Calculated properties

We ran HSE06 hybrid DFT on Ga-site Ca paired with Ga-site Si (CaGa–SiGa) in monoclinic Ga2O3 (charge +1, spin 1/2, on the Ga site with 4 O at a mean 1.84 Å and the Ga site with 6 O at a mean 2.00 Å, about C1 symmetry, nucleus: Ga with 4 O at 1.81 to 1.91 Å, 1.91 Å from the atom with the most spin) (remark: the isotropic part lacks core polarization) and found that its principal ⁶⁹Ga hyperfine value (smallest in size) is -70.5 MHz, its principal ⁶⁹Ga hyperfine value (middle in size) is -74.9 MHz and its principal ⁶⁹Ga hyperfine value (largest in size) is -77.2 MHz.
We ran HSE06 hybrid DFT on Ga-site Be paired with Ga-site Zn (BeGa–ZnGa) in wurtzite GaN (charge -1, spin 1/2, about C1 symmetry, nucleus: Ga with 4 N at 1.95 to 1.97 Å, 4.59 Å from the atom with the most spin) (remark: the isotropic part lacks core polarization) and found that its principal ⁶⁹Ga hyperfine value (smallest in size) is -0.01 MHz, its principal ⁶⁹Ga hyperfine value (middle in size) is 0.10 MHz and its principal ⁶⁹Ga hyperfine value (largest in size) is 13.4 MHz.